{"compound": "Ga2AlBSb4", "space_group": "#156", "system": "+1% (0001) biaxial strain", "method": "GGA-PBEsol", "mean density of states in a window of roughly ±0.2 eV centred on E_F [states/eV per atom]": 0.056, "E_strained − E_unstrained [meV atom⁻¹]": 2.071, "average in-plane normal stress (+ tensile, − compressive) [GPa]": 1.244}
{"compound": "CaAl2S4", "space_group": "#97", "method": "DFT-LDA", "direction-averaged hole mass m_h (harmonic mean) [m_0]": 1.123}
{"compound": "SrMgAu5", "space_group": "#119", "method": "GGA-PBEsol", "E_form [eV per atom]": -0.5}
{"compound": "InAl4BAs6", "space_group": "#156", "method": "GGA-PBEsol", "polycrystalline shear modulus in the Voigt-Reuss-Hill approximation [GPa]": 36.82, "VRH Young's modulus [GPa]": 94.50, "elastic tensor component C11 [GPa]": 120.8, "elastic tensor component C12 [GPa]": 49.95, "elastic tensor component C13 [GPa]": 39.99, "elastic tensor component C33 [GPa]": 154.2}